{"compound": "AlMe2Cl adsorbed on hydroxylated α-Al2O3(0001), with 15.3 bridging OH per nm²", "system": "molecular adsorption, coverage 0.73 nm⁻²", "method": "rev-vdW-DF2//r²SCAN+rVV10", "remark": "not checked against measurements", "adsorption energy (against half a free [AlMe2Cl]2 molecule) [eV]": -1.16}